Calculated properties

Task: estimate the r2SCAN ΔSCF on r2SCAN+rVV10 geometries result for a Cl atom (in Cl3Hf; bonded to Hf; one of 3 alike) of the adsorbed product of the step Si-H* + HfCl4 → Si-HfCl3* + HCl on Si(100)-(2×1), with one H on each dimer atom (coverage 0.85 per nm²) (remark: its lab check passed, but had no case like this; the product may have lower forms; less sure, as electrons probably drifted into a level that the hole pulls down).
Answer: binding energy Eb of the chlorine 2p3/2 level with respect to the vacuum level of the surface without adsorbates (calibrated to one measured line) 204.42 eV

Task: estimate the RPBE ΔSCF on r2SCAN+rVV10 geometries result for a Cl atom (in Cl3MoO; bonded to Mo, and to Ru of the surface) of reacted MoOCl4 (split into Cl3MoO (on Al and Ru) and Cl (on Al and Ru)) on bare RuAl(110) (coverage 1.00 per nm²) (remark: its lab check passed, but had no case like this; other products may be lower).
Answer: BE(Cl 2p3/2) relative to the Fermi edge with single-line experimental calibration 198.86 eV

Task: estimate the r2SCAN ΔSCF on r2SCAN+rVV10 geometries result for a Cl atom (bonded to Si, and to Ti of the surface) of intact adsorbed SiMe3Cl on clean C54-TiSi2(001) (coverage 0.64 per nm²) (remark: its lab check passed, but had no case like this; the thin slab distorts; the surface is metastable, as it has a lower form; at best metastable, as a reacted form is lower).
Answer: BE(Cl 2p3/2) relative to the Fermi edge with single-line experimental calibration 200.79 eV

Q: What does PBEsol ΔSCF on r2SCAN+rVV10 geometries give for a Cl atom (in Cl3MoO; bonded to Mo, and to 2 Mo of the surface; one of 2 alike) of the adsorbed product of the step MoOCl4 → MoOCl3* + Cl* on uncovered (110) face of molybdenum (coverage 0.89 per nm²) (remark: its lab check passed, but had no case like this; the product may have lower forms)?
A: The BE(Cl 2p3/2) relative to the Fermi edge with single-line experimental calibration is 199.24 eV.

Task: estimate the PBEsol ΔSCF on r2SCAN geometries result for an added Cl atom (bonded to 4 Ti at 2.40 to 2.55 Å and 1 Hf at 2.90 Å; in the electrode's outer plane) at Cl on N's site (in the electrode's outer plane) in a stack of amorphous HfO2 capacitor with TiN(001) electrodes and 5.2 excess O atoms per nm² (remark: atoms' shifts narrowly missed their lab check; one small model of the interface; the stack has a lower, rebuilt form; includes a wider rearrangement of the stack; atoms move off their sites; the oxide's binding energies are probably too high).
Answer: Cl 2p3/2 XPS peak position in binding energy (EF = 0, calibrated to one measured peak) 200.03 eV

Q: What does r2SCAN ΔSCF on r2SCAN+rVV10 geometries give for a Cl atom (in Cl3Si; bonded to Si) of reacted SiCl4 (split into Cl3Si (on Hf and O) and Cl (on Hf)) on hydroxylated (-111) surface of monoclinic HfO2 with 2.3 terminal and 2.3 bridging OH groups per nm² (coverage 0.76 per nm²) (remark: its lab check passed, but had no case like this; other products may be lower)?
A: The binding energy Eb of the chlorine 2p3/2 level with respect to the vacuum level of the surface without adsorbates (calibrated to one measured line) is 204.01 eV.

Q: What does HSE06 ΔSCF on r2SCAN+rVV10 geometries give for a Cl atom (bonded to Al, and to In of the surface) of intact adsorbed AlCl3 on clean a-InGaZnO4 slab (coverage 0.86 per nm²) (remark: its lab check passed, but had no case like this; one small patch, and a learned potential made the glass)?
A: The binding energy Eb of the chlorine 2p3/2 level with respect to the vacuum level of the surface without adsorbates (calibrated to one measured line) is 204.79 eV.

Task: estimate the r2SCAN ΔSCF on r2SCAN+rVV10 geometries result for a Cl atom (in a molecule with no bond to the surface; bonded to Si; one of 6 alike) of intact adsorbed Si2Cl6 on SiO2 (amorphous, 4.1 surface OH per nm²) (coverage 0.69 per nm²) (remark: its lab check passed, but had no case like this; one small patch, and a learned potential made the glass; the surface is metastable, as it has a lower form).
Answer: binding energy Eb of the chlorine 2p3/2 level with respect to the vacuum level of the surface without adsorbates (calibrated to one measured line) 205.86 eV

Q: What does r2SCAN ΔSCF on r2SCAN+rVV10 geometries give for a Cl atom (bonded to H, and to Si of the surface) of intact adsorbed HCl on bare (0001) β-Si3N4 (coverage 0.67 per nm²) (remark: its lab check passed, but had no case like this; the surface is metastable, as it has a lower form; at best metastable, as a reacted form is lower)?
A: The binding energy Eb of the chlorine 2p3/2 level with respect to the vacuum level of the surface without adsorbates (calibrated to one measured line) is 207.74 eV.

Q: What does r2SCAN ΔSCF on r2SCAN+rVV10 geometries give for a Cl atom (in Cl5W; bonded to W, and to Ir of the surface; one of 2 alike) of reacted WCl6 (split into Cl5W (on Ir and O) and Cl (on Ir)) on Ir(111) slab with a p(2×2) array of O adatoms in threefold fcc positions (¼ monolayer) (coverage 0.98 per nm²) (remark: its lab check passed, but had no case like this; other products may be lower)?
A: The BE(Cl 2p3/2) relative to the Fermi edge with single-line experimental calibration is 198.19 eV.

Q: What does PBEsol ΔSCF on r2SCAN+rVV10 geometries give for a Cl atom (in Cl2HSi; bonded to Si) of reacted SiHCl3 (split into Cl2HSi (on Ni and Si) and Cl (on Si)) on clean NiSi(010) surface (indexed in Pnma with b as the shortest axis) (coverage 0.89 per nm²) (remark: its lab check passed, but had no case like this; the thin slab distorts; the surface is metastable, as it has a lower form; other products may be lower)?
A: The BE(Cl 2p3/2) relative to the Fermi edge with single-line experimental calibration is 199.48 eV.

Q: What does r2SCAN ΔSCF on r2SCAN+rVV10 geometries give for a Cl atom (bonded to Mo) of intact adsorbed MoO2Cl2 on hydroxylated monoclinic ZrO2(-111) surface (4.5 bridging OH/nm²) (coverage 0.75 per nm²) (remark: its lab check passed, but had no case like this; a bond of the surface opens)?
A: The binding energy Eb of the chlorine 2p3/2 level with respect to the vacuum level of the surface without adsorbates (calibrated to one measured line) is 203.75 eV.

Q: What does RPBE ΔSCF on r2SCAN+rVV10 geometries give for a Cl atom (in Cl3Ti; bonded to Ti) of the adsorbed product of the step TiCl4 → TiCl3* + Cl* on uncovered (111) face of rhodium (coverage 1.01 per nm²) (remark: its lab check passed, but had no case like this; the product may have lower forms)?
A: The BE(Cl 2p3/2) relative to the Fermi edge with single-line experimental calibration is 198.01 eV.

Q: What does PBEsol ΔSCF on r2SCAN+rVV10 geometries give for a Cl atom (in ClMo; bonded to Mo, and to 2 W of the surface) of the adsorbed product of the step MoCl3* → MoCl2* + Cl* (earlier: MoCl5 dissociates at its bond to Cl, then the fragment gives Cl to the face) on bare W(110) (coverage 0.88 per nm²) (remark: its lab check passed, but had no case like this; one Cl had left the Mo atom beforehand, which the equation doesn't show; the product may have lower forms)?
A: The BE(Cl 2p3/2) relative to the Fermi edge with single-line experimental calibration is 198.90 eV.

Q: What does r2SCAN ΔSCF on r2SCAN+rVV10 geometries give for a Cl atom (in ClH2Si; bonded to Si; accepting 3 H bonds from N) of the adsorbed product of the step N-H* + SiH2Cl2 → N-SiH2Cl* + HCl on AlN(10-10) fully covered with Al-NH2 and N-H groups (one NH2 per top Al, one H per top N) (coverage 1.08 per nm²) (remark: its lab check passed, but had no case like this; the product may have lower forms)?
A: The binding energy Eb of the chlorine 2p3/2 level with respect to the vacuum level of the surface without adsorbates (calibrated to one measured line) is 201.69 eV.

Task: estimate the HSE06 ΔSCF on r2SCAN+rVV10 geometries result for a Cl atom (in Cl2HSi; bonded to Si; one of 2 alike) of reacted SiHCl3 (split into Cl2H2OSi (with OH from the slab, with no bond to the surface) and Cl (on Al)) on Al2O3 (amorphous, 7.2 surface OH per nm²) (coverage 0.90 per nm²) (remark: its lab check passed, but had no case like this; one small patch, and a learned potential made the glass; the surface is metastable, as it has a lower form; other products may be lower).
Answer: binding energy Eb of the chlorine 2p3/2 level with respect to the vacuum level of the surface without adsorbates (calibrated to one measured line) 205.19 eV